{"compound": "Nb2CaO6", "space_group": "C2/m", "method": "DFT-PBEsol", "shear modulus (Hill average) [GPa]": 49.65, "Young's modulus (Hill average) [GPa]": 127.8, "Poisson's ratio (Hill average)": 0.287, "longitudinal speed of sound in a polycrystal [km/s]": 6.177, "transverse speed of sound in a polycrystal [km/s]": 3.376}
{"compound": "Pb2Cr", "space_group": "P6222", "method": "hybrid DFT (HSE06)", "remark": "not the ground state", "net magnetic moment [μB per atom]": 1.51}
{"compound": "Hg3CdTe4", "space_group": "Pmm2", "method": "DFT (r2SCAN)", "lowest optical phonon at the zone centre (negative if imaginary) [cm⁻¹]": 17.37}
{"compound": "InTl3Ba4P4", "space_group": "Cm", "method": "optPBE-vdW", "remark": "doubtful", "mean electron effective mass [electron masses]": 0.51}
{"compound": "Ga2In2As3Sb", "space_group": "Amm2", "method": "hybrid DFT (HSE06)", "volume [Å³ per atom]": 27.2}
{"compound": "SnMnSr2O6", "space_group": "I4/m", "method": "PBEsol+SOC", "largest spin moment on one atom [μB]": 2.673, "largest orbital moment on one atom, in size [μB]": 0.029}
{"compound": "orthorhombic Ba2SiO4", "space_group": "Pnma", "experiment": "formation enthalpy = -549.03 kcal/mol (298 K)", "method": "SevenNet-0 (machine-learned potential)", "formation energy [eV per atom]": -3.02}
{"compound": "SrGe2Te3", "space_group": "P-3m1", "method": "rSCAN", "volume [Å³ per atom]": 30.5}
{"compound": "Pt2Ta", "space_group": "I4/mmm", "method": "PET-MAD-S 1.6 (machine-learned potential)", "remark": "without LO-TO splitting", "highest zone-center phonon frequency [cm⁻¹]": 183}
{"compound": "CaLa2Pd3", "space_group": "P4/mmm", "method": "HISS", "density of states within about 0.4 eV of the Fermi level [states/eV per atom]": 0.482}
{"compound": "SnPbSeS", "space_group": "Pmm2", "method": "DFT (r2SCAN)", "density [g/cm³]": 6.618, "mean distance to the nearest neighbour [Å]": 2.875, "lattice constant a [Å]": 4.211, "lattice constant b [Å]": 6.021, "lattice constant c [Å]": 8.649, "mean distance from S to its 6 nearest neighbours [Å]": 2.991}
{"compound": "trigonal silver fulminate (AgNCO)", "space_group": "R-3", "system": "at 8 GPa", "method": "PBE0", "calculated smallest direct gap [eV]": 5.124}
{"compound": "SnCaS2", "space_group": "P4/nmm", "system": "started as P21/m", "method": "DFT-PBEsol", "formation energy [eV per atom]": -1.33}
{"compound": "CuAuK2Se2", "space_group": "C2/m", "method": "SevenNet-0 (machine-learned potential)", "volume [Å³ per atom]": 32.7}
{"compound": "GaAlBi2O6", "space_group": "Cm", "method": "DFT-PBEsol", "calculated band gap [eV]": 2.03}
{"compound": "HfZnO3", "space_group": "R3c", "method": "DFT-PBEsol", "lowest optical phonon at the zone centre (negative if imaginary) [cm⁻¹]": 78.72, "mean electronic relative permittivity": 4.831, "long-wavelength refractive index (mean over directions)": 2.198, "birefringence (extraordinary less ordinary index)": -0.032}